Simulation summary

[r2SCAN] In5Zn2Mg4 in P2/m: compression modulus = 50 GPa